{"compound": "SnGeTi2O8", "space_group": "Pmmm, no. 47", "system": "+1.6% [001] uniaxial strain", "method": "DFT-PBE", "effective mass of electrons [m₀]": 0.47}
{"compound": "LiSbTi2S6", "space_group": "R3, no. 146", "method": "DFT-PBE", "remark": "doubtful: the k-points may have missed a band edge, or a crossing of bands", "effective mass of electrons [m₀]": 1.09}
{"compound": "Y3Ga2N5", "space_group": "R-3m", "method": "DFT-PBE", "effective mass of electrons [m₀]": 0.27}
{"compound": "In2Ga3AsN4", "space_group": "P1", "system": "+2.4% uniaxial strain along [001]", "method": "DFT-PBEsol", "remark": "doubtful: the gap is so narrow that the bands may be inverted", "effective mass of electrons [m₀]": 0.03}
{"compound": "Ti2SnSrO6", "space_group": "P4/mmm, no. 123", "system": "at 4 GPa", "method": "DFT-PBE", "effective mass of electrons [m₀]": 0.61}
{"compound": "SbB2N3", "space_group": "P-3m1, no. 164", "method": "DFT (LDA)", "effective mass of electrons [m₀]": 0.39}
{"compound": "anhydrite (CaSO4)", "space_group": "Cmcm", "method": "DFT-PBEsol", "effective mass of electrons [m₀]": 0.52}
{"compound": "Hf2SnSiO8", "space_group": "I-4m2", "system": "+1.5% biaxial strain in the (001) plane", "method": "LAK", "effective mass of electrons [m₀]": 0.57}
{"compound": "V2BiYO8", "space_group": "I-4, no. 82", "method": "RPBE", "effective mass of electrons [m₀]": 2.35}
{"compound": "BaSrO2", "space_group": "R-3m", "system": "-4.5% biaxial strain in the (0001) plane, other dimensions held", "method": "PBEsol+D3(BJ)", "effective mass of electrons [m₀]": 0.48}
{"compound": "W4S5Se3", "space_group": "P3m1", "system": "-1.5% biaxial strain in the (0001) plane", "method": "DFT (LDA)", "effective mass of electrons [m₀]": 0.45}
{"compound": "ZnSiN2", "space_group": "P3m1, no. 156", "method": "RPBE", "effective mass of electrons [m₀]": 0.23}